r2SCAN on HSE06 geometries predicts that the (H_i–H_i) defect complex in zircon (ZrSiO4) (charge +1, spin 1/2, about C1 symmetry, nucleus: H with 1 O at 0.99 Å, part of the defect, 2.91 Å from the atom with the most spin) (remark: this charge is never the stable one) has an isotropic component of the ¹H hyperfine tensor of 3.14 MHz, an axial component b of the ¹H hyperfine tensor (with A∥ = a + 2b) of 2.30 MHz and a net unpaired spin inside the atomic Voronoi polyhedron of 0.002 electrons.
PBEsol on HSE06 geometries gives the (H_i–Hf_Ge) defect complex in quartz-type germania (charge 0, spin 1/2, about C1 symmetry, nucleus: H with 1 O at 0.98 Å, part of the defect, 2.73 Å from the atom with the most spin) (remark: this charge is never the stable one) an isotropic component of the ¹H hyperfine tensor of 15.5 MHz, an axial component b of the ¹H hyperfine tensor (with A∥ = a + 2b) of 7.25 MHz and a net unpaired spin inside the atomic Voronoi polyhedron of 0.017 electrons.
r2SCAN on HSE06 geometries gives the (H_i–Mg_C) defect complex in cubic diamond (carbon) (charge +1, spin 1, about C3v symmetry, nucleus: H with 1 C at 1.01 Å and 1 Mg at 1.58 Å, part of the defect, 2.22 Å from the atom with the most spin) an isotropic component of the ¹H hyperfine tensor of 1.77 MHz, an axial component b of the ¹H hyperfine tensor (with A∥ = a + 2b) of -0.06 MHz and a net unpaired spin inside the atomic Voronoi polyhedron of 0.038 electrons.
PBEsol on HSE06 geometries gives the (H_i–Li_Ga) defect complex in alpha-gallium(III) nitride (charge 0, spin 1/2, about Cs symmetry, nucleus: H with 1 N at 1.01 Å and 1 Li at 1.90 Å, part of the defect, 2.82 Å from the atom with the most spin) an isotropic component of the ¹H hyperfine tensor of -0.35 MHz, an axial component b of the ¹H hyperfine tensor (with A∥ = a + 2b) of 1.72 MHz and a net unpaired spin inside the atomic Voronoi polyhedron of 0.001 electrons.
PBEsol on HSE06 geometries gives Si on La's site next to interstitial H in hexagonal La2O3 (P-3m1) (charge +1, spin 1/2, about C1 symmetry, nucleus: H with 1 O at 0.97 Å and 2 La at 2.79 to 2.82 Å, part of the defect, 2.79 Å from the atom with the most spin) (remark: this charge is never the stable one; probably depends on the cell's size) an isotropic component of the ¹H hyperfine tensor of 0.17 MHz, an axial component b of the ¹H hyperfine tensor (with A∥ = a + 2b) of 0.77 MHz and a net unpaired spin inside the atomic Voronoi polyhedron of 0.002 electrons.
PBEsol on HSE06 geometries gives La on Hf's site next to interstitial H in HfSiO4 (I41/amd) (charge -1, spin 1/2, about C1 symmetry, nucleus: H with 2 Si at 1.87 to 2.05 Å, 4 O at 1.91 to 2.14 Å and 1 La at 2.62 Å, part of the defect and with the most spin) (remark: this charge is never the stable one) an isotropic component of the ¹H hyperfine tensor of 1070 MHz, an axial component b of the ¹H hyperfine tensor (with A∥ = a + 2b) of 3.97 MHz and a net unpaired spin inside the atomic Voronoi polyhedron of 0.543 electrons.
PBEsol on HSE06 geometries predicts that the (H_i–Y_Zr) defect complex in HZO (#7) (polar orthorhombic phase, Hf and Zr in alternate (001) planes, charge -1, spin 1/2, about C1 symmetry, nucleus: H with 1 O at 1.01 Å, 2 Hf at 2.40 to 2.41 Å, 1 Zr at 2.50 Å and 1 Y at 2.69 Å, part of the defect, 2.5 Å from the atom with the most spin) (remark: this charge is never the stable one) has an isotropic component of the ¹H hyperfine tensor of 26.3 MHz, an axial component b of the ¹H hyperfine tensor (with A∥ = a + 2b) of 15.6 MHz and a net unpaired spin inside the atomic Voronoi polyhedron of 0.185 electrons.
r2SCAN on HSE06 geometries gives the (H_i–Na_Mg) defect complex in periclase (magnesia) (charge -1, spin 1/2, about C3v symmetry, nucleus: H with 1 Na at 1.84 Å, 3 Mg at 1.86 Å and 4 O at 1.95 to 2.00 Å, part of the defect and with the most spin) (remark: this charge is never the stable one) an isotropic component of the ¹H hyperfine tensor of 1252 MHz, an axial component b of the ¹H hyperfine tensor (with A∥ = a + 2b) of -0.15 MHz and a net unpaired spin inside the atomic Voronoi polyhedron of 0.521 electrons.
PBEsol on HSE06 geometries gives N on P's site next to interstitial H in zinc-blende GaP (F-43m) (charge 0, spin 1/2, about C3v symmetry, nucleus: H with 1 N at 1.04 Å, part of the defect, 2.12 Å from the atom with the most spin) an isotropic component of the ¹H hyperfine tensor of -14.1 MHz, an axial component b of the ¹H hyperfine tensor (with A∥ = a + 2b) of 20.4 MHz and a net unpaired spin inside the atomic Voronoi polyhedron of 0.186 electrons.
PBEsol on HSE06 geometries gives the (H_i–Al_Ti) defect complex in anatase titania (charge +1, spin 1/2, about Cs symmetry, nucleus: H with 1 O at 0.98 Å, part of the defect, 3.83 Å from the atom with the most spin) (remark: a lower, rearranged state exists) an isotropic component of the ¹H hyperfine tensor of -0.40 MHz, an axial component b of the ¹H hyperfine tensor (with A∥ = a + 2b) of 1.01 MHz and a net unpaired spin inside the atomic Voronoi polyhedron of 0.000 electrons.